Simulation summary

With PBEsol on HSE06 geometries, we obtain for Si on N's site next to Ti on Si's site in β-Si3N4 (space group P63/m) (charge +2, spin 3/2, on the N site with 3 Si at a mean 1.74 Å, about Cs symmetry, nucleus: Si with 4 N at 1.72 to 1.79 Å, 3.5 Å from the atom with the most spin, mean of 2 alike) (remark: the ground state is unsure; the isotropic part lacks core polarization) an isotropic ²⁹Si hyperfine coupling a of -6.74 MHz and an axial ²⁹Si hyperfine coupling b (A∥ = a + 2b) of -0.49 MHz. With ωB97X-D3(BJ), we obtain for the transition state of the gas-phase reaction Hf(MeCp)2(CH3)2 + Si(NH2)4 → Hf(MeCp)(CH3)2(NH2) + Si(NH2)3(cyclo[C(CH3)CHCHCHCH]) (singlet path; second reactant: a molecular model of an amino group; surface modeled: silicon nitride) (remark: another of the model's groups binds in the highest saddle, which may lie too low) a Hf-C distance (breaking bond) of 3.90 Å, a Hf-C Mayer bond order (breaking bond) of 0.00, a Si-N distance (breaking bond) of 1.80 Å, a Si-N Mayer bond order (breaking bond) of 0.94, a Hf-N distance (forming bond) of 2.35 Å and a Hf-N Mayer bond order (forming bond) of 0.54. With ωB97M-V/SMD//B3LYP-D4, we obtain for aqueous-phase Si-C bond scission by acidic hydrolysis (H₃O⁺) in the SiF₃-CH₂Si(OH)₃ cluster model of SiC or SiCO (3 additional explicit water molecules, 1 M etchant, associative mechanism) (remark: this method missed its lab check; probably too high, as the hydronium must stay beside the bond) a Gibbs energy barrier at 25 °C (largest rise from the reactants or any minimum reached first) of 184.9 kJ/mol, a log10 of the Eyring rate per bond in s⁻¹ (25 °C, 1 mol/L of etchant) of -19.6 and a log10 of the second-order Eyring rate constant per bond in L mol⁻¹ s⁻¹ (25 °C, dilute limit) of -19.6. Calculations on the pre-reaction complex of the gas-phase protolysis Ta(CH₃O)₂(CH₃)Cl₂ + CH₃OH → Ta(CH₃O)₃Cl₂ + CH₄ (singlet state) with ωB97X-D3(BJ) yield a H-C distance (bond that the reaction forms) of 2.30 Å and a H-C Mayer bond order (bond that the reaction forms) of 0.00.